Simulation summary

| Crystal | Space group | System | Theory | Remark | Smallest-magnitude principal value of the ¹⁴N hyperfine tensor [MHz] | ¹⁴N HFC principal value Aii (second largest in magnitude) [MHz] | Largest-magnitude principal component of the nitrogen-14 hyperfine interaction [MHz] | Core-polarization contribution to the ¹⁴N isotropic hyperfine coupling constant [MHz] |
|---|---|---|---|---|---|---|---|---|
| h-BN | P63/mmc | C on B's site next to Mg on B's site, at the measured lattice, charge -1, spin 1/2, about C1 symmetry, nucleus: N with 1 C at 1.41 Å and 2 B at 1.43 to 1.46 Å, 1.41 Å from the atom with the most spin | hybrid DFT (HSE06) | this charge is never the stable one | -2.67 | -4.53 | -4.69 | 0.40 |